HfTiO4 in P2/c
functional: r2SCAN
calculated VBM–CBM gap: 3.30 eV
experimental value: HfTiO4 (orthorhombic, Pbcn): optical gap = 3.42 eV (film, as deposited, indirect allowed transition, XPS Hf:Ti 0.48:0.52, optical absorption)

tetragonal AgAu2Mg3 in P4/mmm
functional: r2SCAN
ρ_calc: 9.008 g/cm^3
mean distance to the closest neighbouring atom: 2.828 Å
a-axis lattice constant: 3.279 Å
c: 9.852 Å
average distance from the Au site to its 14 nearest neighbors: 3.021 Å

Ti3MoRu2 in P4/mmm
functional: HSE06
atomic volume: 14.7 A^3/atom

cubic SnPtScLi in F-43m, biaxially strained by +2% in the (001) plane
functional: LDA
atomic volume: 16.6 A^3/atom